interstitial N at the Σ9 (114)[1-10] symmetric tilt grain boundary in bcc Mo, one N atom per 0.21 nm² of boundary, pulled along its normal at 0 K with the lateral lattice held, 36-site bicrystal 4.5 Å across at its narrowest with boundaries 14 Å apart, strain counted from the clean bicrystal's length; r2SCAN meta-GGA; distance between the Mo-N neighbours that the load stretches most (at the highest stress): 2.62 Å; radius of the largest void, to the nearest nucleus (at the highest stress): 2.1 Å; largest lateral slip between neighbouring atoms (at the highest stress): 0.2 Å